Calculations on VNb (#221) (in the NbW lattice) with rVV10 (remark: without LO-TO splitting) yield an ω_max(Γ) of 208 cm⁻¹. With DFT (r2SCAN), we obtain for Pb₃SnCs₄Br₁₂ (#229) an atomic volume of 41 A^3/atom. Calculations on Sc4Ga3BN8 (Pm) with PET-OMat-S (machine-learned potential) yield an enthalpy of formation of -1.0 eV/atom. With PET-OMAD-S (machine-learned potential), we obtain for Zn₄W₃Ti₃ (#38) a lowest zone-centre optic mode frequency (negative when imaginary) of 53.42 cm⁻¹.